{"compound": "Co–Lu pair (neutral atoms, isolated)", "system": "lowest electronic state found", "method": "scalar-relativistic r2SCAN", "energy spacing of the two most stable electronic configurations identified at an interatomic distance of 0.8 Å [eV]": 0.01, "energy spacing of the two most stable electronic configurations identified at an interatomic distance of 0.9 Å [eV]": 0.30, "energy spacing of the two most stable electronic configurations identified at an interatomic distance of 1 Å [eV]": 0.48, "energy spacing of the two most stable electronic configurations identified at an interatomic distance of 1.1 Å [eV]": 0.64, "energy spacing of the two most stable electronic configurations identified at an interatomic distance of 1.2 Å [eV]": 0.72, "energy spacing of the two most stable electronic configurations identified at an interatomic distance of 1.3 Å [eV]": 0.75}
{"compound": "Mg–Cd pair (neutral atoms, isolated)", "system": "lowest electronic state found", "method": "scalar-relativistic r2SCAN", "energy spacing of the two most stable electronic configurations identified at an interatomic distance of 1.1 Å [eV]": 0.05, "energy spacing of the two most stable electronic configurations identified at an interatomic distance of 1.2 Å [eV]": 0.26, "energy spacing of the two most stable electronic configurations identified at an interatomic distance of 1.3 Å [eV]": 0.49, "energy spacing of the two most stable electronic configurations identified at an interatomic distance of 1.4 Å [eV]": 0.48, "energy spacing of the two most stable electronic configurations identified at an interatomic distance of 1.5 Å [eV]": 0.34, "energy spacing of the two most stable electronic configurations identified at an interatomic distance of 1.6 Å [eV]": 0.20}
{"compound": "Mg–Rb pair (neutral atoms, isolated)", "system": "lowest electronic state found", "method": "scalar-relativistic r2SCAN", "energy spacing of the two most stable electronic configurations identified at an interatomic distance of 0.25 Å [eV]": 0.03, "energy spacing of the two most stable electronic configurations identified at an interatomic distance of 0.3 Å [eV]": 0.85, "energy spacing of the two most stable electronic configurations identified at an interatomic distance of 0.35 Å [eV]": 0.47, "energy spacing of the two most stable electronic configurations identified at an interatomic distance of 0.4 Å [eV]": 0.77, "energy spacing of the two most stable electronic configurations identified at an interatomic distance of 0.5 Å [eV]": 0.88, "energy spacing of the two most stable electronic configurations identified at an interatomic distance of 0.6 Å [eV]": 0.24}
{"compound": "Sc–Cs pair (neutral atoms, isolated)", "system": "lowest electronic state found", "method": "scalar-relativistic r2SCAN", "energy spacing of the two most stable electronic configurations identified at an interatomic distance of 1.5 Å [eV]": 0.03, "energy spacing of the two most stable electronic configurations identified at an interatomic distance of 1.6 Å [eV]": 0.10, "energy spacing of the two most stable electronic configurations identified at an interatomic distance of 1.8 Å [eV]": 0.18, "energy spacing of the two most stable electronic configurations identified at an interatomic distance of 2 Å [eV]": 0.35, "energy spacing of the two most stable electronic configurations identified at an interatomic distance of 2.2 Å [eV]": 0.47, "energy spacing of the two most stable electronic configurations identified at an interatomic distance of 2.4 Å [eV]": 0.50}
{"compound": "Si–Sb pair (neutral atoms, isolated)", "system": "lowest electronic state found", "method": "scalar-relativistic r2SCAN", "energy spacing of the two most stable electronic configurations identified at an interatomic distance of 0.45 Å [eV]": 0.02, "energy spacing of the two most stable electronic configurations identified at an interatomic distance of 0.5 Å [eV]": 0.93, "energy spacing of the two most stable electronic configurations identified at an interatomic distance of 0.6 Å [eV]": 0.96, "energy spacing of the two most stable electronic configurations identified at an interatomic distance of 2 Å [eV]": 0.75, "energy spacing of the two most stable electronic configurations identified at an interatomic distance of 2.2 Å [eV]": 0.16}
{"compound": "an isolated pair of neutral O and Nb atoms", "system": "lowest electronic state found", "method": "scalar-relativistic r2SCAN", "energy spacing of the two most stable electronic configurations identified at an interatomic distance of 0.15 Å [eV]": 0.64, "energy spacing of the two most stable electronic configurations identified at an interatomic distance of 0.3 Å [eV]": 0.48, "energy spacing of the two most stable electronic configurations identified at an interatomic distance of 0.35 Å [eV]": 0.38, "energy spacing of the two most stable electronic configurations identified at an interatomic distance of 0.4 Å [eV]": 0.64, "energy spacing of the two most stable electronic configurations identified at an interatomic distance of 0.45 Å [eV]": 0.84, "energy spacing of the two most stable electronic configurations identified at an interatomic distance of 0.5 Å [eV]": 0.82}
{"compound": "an isolated pair of neutral Cr and Kr atoms", "system": "lowest electronic state found", "method": "scalar-relativistic r2SCAN", "energy spacing of the two most stable electronic configurations identified at an interatomic distance of 1.6 Å [eV]": 0.68, "energy spacing of the two most stable electronic configurations identified at an interatomic distance of 1.8 Å [eV]": 0.01, "energy spacing of the two most stable electronic configurations identified at an interatomic distance of 2 Å [eV]": 0.41, "energy spacing of the two most stable electronic configurations identified at an interatomic distance of 2.2 Å [eV]": 0.69, "energy spacing of the two most stable electronic configurations identified at an interatomic distance of 2.4 Å [eV]": 0.90}
{"compound": "Ni–Nb pair (neutral atoms, isolated)", "system": "lowest electronic state found", "method": "scalar-relativistic r2SCAN", "energy spacing of the two most stable electronic configurations identified at an interatomic distance of 0.35 Å [eV]": 0.92, "energy spacing of the two most stable electronic configurations identified at an interatomic distance of 0.45 Å [eV]": 0.04, "energy spacing of the two most stable electronic configurations identified at an interatomic distance of 0.5 Å [eV]": 0.46, "energy spacing of the two most stable electronic configurations identified at an interatomic distance of 0.6 Å [eV]": 0.18, "energy spacing of the two most stable electronic configurations identified at an interatomic distance of 0.7 Å [eV]": 0.20, "energy spacing of the two most stable electronic configurations identified at an interatomic distance of 0.8 Å [eV]": 0.38}
{"compound": "an isolated pair of neutral He and Cu atoms", "system": "lowest electronic state found", "method": "scalar-relativistic r2SCAN", "energy spacing of the two most stable electronic configurations identified at an interatomic distance of 0.05 Å [eV]": 0.40, "energy spacing of the two most stable electronic configurations identified at an interatomic distance of 0.07 Å [eV]": 0.41, "energy spacing of the two most stable electronic configurations identified at an interatomic distance of 0.1 Å [eV]": 0.37, "energy spacing of the two most stable electronic configurations identified at an interatomic distance of 0.125 Å [eV]": 0.37, "energy spacing of the two most stable electronic configurations identified at an interatomic distance of 0.15 Å [eV]": 0.40, "energy spacing of the two most stable electronic configurations identified at an interatomic distance of 0.2 Å [eV]": 0.51}
{"compound": "Ar–Ta pair (neutral atoms, isolated)", "system": "lowest electronic state found", "method": "scalar-relativistic r2SCAN", "energy spacing of the two most stable electronic configurations identified at an interatomic distance of 1 Å [eV]": 0.66, "energy spacing of the two most stable electronic configurations identified at an interatomic distance of 1.1 Å [eV]": 0.81, "energy spacing of the two most stable electronic configurations identified at an interatomic distance of 1.2 Å [eV]": 0.20, "energy spacing of the two most stable electronic configurations identified at an interatomic distance of 1.3 Å [eV]": 0.27, "energy spacing of the two most stable electronic configurations identified at an interatomic distance of 1.4 Å [eV]": 0.55, "energy spacing of the two most stable electronic configurations identified at an interatomic distance of 1.5 Å [eV]": 0.28}
{"compound": "an isolated pair of neutral Br and Lu atoms", "system": "lowest electronic state found", "method": "scalar-relativistic r2SCAN", "energy spacing of the two most stable electronic configurations identified at an interatomic distance of 0.8 Å [eV]": 0.68, "energy spacing of the two most stable electronic configurations identified at an interatomic distance of 0.9 Å [eV]": 0.39, "energy spacing of the two most stable electronic configurations identified at an interatomic distance of 1 Å [eV]": 0.03, "energy spacing of the two most stable electronic configurations identified at an interatomic distance of 1.1 Å [eV]": 0.66, "energy spacing of the two most stable electronic configurations identified at an interatomic distance of 1.2 Å [eV]": 0.21, "energy spacing of the two most stable electronic configurations identified at an interatomic distance of 1.3 Å [eV]": 0.55}
{"compound": "an isolated pair of neutral Cs and Tl atoms", "system": "lowest electronic state found", "method": "scalar-relativistic r2SCAN", "energy spacing of the two most stable electronic configurations identified at an interatomic distance of 1.1 Å [eV]": 0.97, "energy spacing of the two most stable electronic configurations identified at an interatomic distance of 1.8 Å [eV]": 0.98, "energy spacing of the two most stable electronic configurations identified at an interatomic distance of 2 Å [eV]": 0.94, "energy spacing of the two most stable electronic configurations identified at an interatomic distance of 2.2 Å [eV]": 0.91, "energy spacing of the two most stable electronic configurations identified at an interatomic distance of 2.4 Å [eV]": 0.88, "energy spacing of the two most stable electronic configurations identified at an interatomic distance of 2.6 Å [eV]": 0.85}